First-principles data

- rhombohedral MgZnS2 (R-3m): r2SCAN formation energy -1.04 eV/atom
- cubic CaLaAgGa (F-43m): LDA formation energy -0.43 eV/atom
- LaGa3Al2 (P-3m1): r2SCAN formation energy -0.38 eV/atom
- Ba3Mg3Pd3Zn2Cd (Cm): HSE06 formation energy -0.50 eV/atom
- monoclinic NiSc2S4 (C2/m): optB86b-vdW (remark: not the ground state; doubtful: it includes the strain energy of another functional's geometry) formation energy -1.47 eV/atom
- triclinic BaSr2Ga3 (P-1): SOGGA11 formation energy -0.51 eV/atom
- monoclinic Mo2H (C2/m): PET-OMAD-S (machine-learned potential) formation energy 0.04 eV/atom
- cubic ScNbRu4 (F-43m): HSE06 formation energy -0.20 eV/atom
- monoclinic Cu2HgSnS2TeSe (Cm): MACE-MPA-0 (machine-learned potential) formation energy -0.25 eV/atom
- rhombohedral Ca4SeTe3 (R3m): LDA (remark: doubtful: it includes the strain energy of another functional's geometry) formation energy -1.43 eV/atom
- monoclinic LaYTl2S4 (P2/m): PBEsol formation energy -1.51 eV/atom
- monoclinic PoTeSe4 (C2): rVV10 formation energy -0.03 eV/atom